At the transition-state theory on ωB97M-V//PBE0-D3(BJ) level, the gas-phase reaction Ir(allyl)(CO)2 + NH3 → Ir(NH2)(CO)2 + propene (remark: not checked against measurements; the saddle lies below the separated products; the barrier from the reactants' complex may be much higher) shows a log10 of the pseudo-first-order rate constant in s⁻¹ at 100 Pa of co-reactant and 200 °C of -5.5, a log10 of the pseudo-first-order rate constant in s⁻¹ at 100 Pa of co-reactant and 300 °C of -4.1 and a log10 of the pseudo-first-order rate constant in s⁻¹ at 100 Pa of co-reactant and 400 °C of -3.1.